First-principles data

- hydroxylated wurtzite ZnO(0001), with 5.6 bridging OH per nm², surface Zn atom (bonded to 3 O, and to N of the adsorbate; 1.0 Å below the adsorbate-free surface's top heavy atom) beside the adsorbed product of the step O-H* + Ta(NMe2)5 → O-Ta(NMe2)4* + HNMe2, coverage 0.92 per nm²: r²SCAN+rVV10 (remark: the slab has an unscreened polarization field; the product may have lower forms) shortest Zn-O bond distance 1.96 Å, longest Zn-O bond distance 2.09 Å, zinc–nitrogen bond distance to the adsorbate 2.01 Å